Simulation summary

With r²SCAN, we obtain for fluorine replacing carbon adjacent to titanium replacing silicon in 4H-silicon carbide (0 charge state in 4H, slightly distorted from Cs to C1 symmetry) a fluorine–silicon bond distance in the defect center of 1.614 Å and a total spin moment m_spin of 1 μ_B.